1. monoclinic Cd2MgSe4Zn (space group #6), V_{Se}[0] defect (next to 1 Cd, 1 Mg and 2 Zn), 32-atom cell, μi = μi(pure element): r²SCAN defect formation enthalpy ΔHf 3.62 eV
2. MgZn3Sn2O8 (space group C2/m), neutral O vacancy (next to 1 Mg, 2 Sn and 1 Zn), 28-atom cell, from the pure elements: optB88-vdW (remark: doubtful: it includes the strain energy of another functional's geometry) defect formation enthalpy ΔHf 4.65 eV